DFT results

With DFT (PBEsol), we obtain for Hf3Cu (Pm-3m) a volume of 18.8 Å³/atom.